DFT results

The O self-interstitial (Oᵢ) in A-La₂O₃ (charge -1, spin 1/2, about C2h symmetry, nucleus: La with 8 O at 2.35 to 2.85 Å, 2.65 Å from the atom with the most spin, mean of 4 alike) was studied in r²SCAN on HSE06 geometries (remark: this charge is never the stable one; the isotropic part lacks core polarization), where its isotropic hyperfine constant a_iso of ¹³⁹La equals -13.6 MHz and its ¹³⁹La dipolar hyperfine term A_dip (A∥ = A_iso + 2A_dip) equals 1.77 MHz.